DFT results

Compound	Space group	System	Theory	Remark	Result
HfIrAl2(010) surface	#63	thickness t = 19.1 Å	HSE06	-	DOS near EF (about ±0.2 eV) 0.226 states/eV per atom
Ba2Mg6SiGe2	#38	-	SCAN+rVV10	doubtful: it includes the strain energy of another functional's geometry	heat of formation -0.35 eV per atom
Nb5Fe	#65	-	MEAM (force field)	without LO-TO splitting	ω_max(Γ) 205 cm-1
diamond (C)	-	(111) surface plane, H-capped slab of thickness 4.1 Å	SCAN	-	conduction band minimum below the vacuum level 0.69 eV